Calculated properties

Task: estimate the transition-state theory on rev-vdW-DF2//r2SCAN+rVV10 (no better than guessing on published processes) result for the initial uptake of MoCl5 after the inhibitor (dimethylamino)trimethylsilane (100 Pa; a layer with a one-molecule gap in each cell wherever it stays) on clean Mo(110) vs. amorphous SiO2 with 4.1 OH/nm² (precursor at 10 Pa) (remark: this method missed its lab check on sticking probabilities; first steps on ideal surfaces, not a film's selectivity; one patch of a glass that a learned potential made; the slab has a lower form; this approach missed its lab check on selectivity; uptake on Mo(110) may be too high).
Answer: log10 of the relative uptake rate on Mo(110) versus SiO2 at 250 °C 8.4